| formula | symmetry | system | method | result | expt. |
|---|---|---|---|---|---|
| orthorhombic NaS5Y4 | Immm | no spin | DFT-r2SCAN | theoretical band gap 0.00 eV | - |
| orthorhombic calcium metaniobate (CaNb2O6) | Pnma | - | DFT-r2SCAN | density 4.78 g/cm³; energy above competing phases -31 meV/atom; cohesive energy 6.66 eV/atom | CaNb2O6 (Pbcn): density 4.72 g/cm³ |